Calculated properties

ωB97M-V with measured sublimation enthalpies gives the reaction Mo(CH2CHCH2)Cp(CO)2(g) + 3 CH3CH2OH(g) → Mo(s) + 8/3 CH3CHCH2(g) + 3 CH3CHO(g) + 2 CO(g) (remark: this method missed its lab check) a ΔH(298 K) of reaction of 1.40 eV. ωB97M(2) with measured sublimation enthalpies gives the reaction Ru(cymene)(chd)(g) + 2 CH3CH(CH3)OH(g) → Ru(s) + C6H6(g) + 2 CH3C(CH3)O(g) + 5 C2H4(g) (chd: 1,3-cyclohexadiene, cymene: p-cymene) (remark: the same calculation in ωB97M-V missed its lab check) a ΔH(298 K) of reaction of 4.06 eV. ωB97M-V with measured sublimation enthalpies gives the reaction Ir(EtCp)(cod)(g) + 9/4 (CH3)3CNH2(g) → Ir(s) + 87/8 C2H4(g) + 9/4 HCN(g) (cod: 1,5-cyclooctadiene) (remark: this method missed its lab check) a ΔH(298 K) of reaction of 10.66 eV. ωB97M(2) with measured sublimation enthalpies gives the reaction RhCl(PF3)2(g) + 2 N2O(g) → Rh(s) + 2 POF3(g) + 1/2 Cl2(g) + 2 N2(g) (remark: the same calculation in ωB97M-V missed its lab check) a ΔH(298 K) of reaction of -6.90 eV.